We ran r2SCAN on a (001) film of Pd2Au5Ag2 (about 8 Å thick (on the ordered crystal's own axes), with Hg for the outermost Au) and found that its work function is 4.45 eV. When the (101) face of tetragonal Cu1 Y3 Zn2 (P4/mmm, tetragonal) (13.2-Å-thick slab) is calculated with r2SCAN+SOC, the work function is 3.52 eV. We ran r2SCAN on the (001) surface of Fe2Co3Pt4 (C2/m) (22.5 Å film) and found that its net magnetic moment is 1.56 μB per atom. We ran PBEsol on a neutral I-on-Br antisite (IBr) in orthorhombic Br1 H4 I1 Li2 O2 (Pmm2, orthorhombic) (supercell size: 40 atoms, reference: pure elements) and found that its formation energy is 0.53 eV.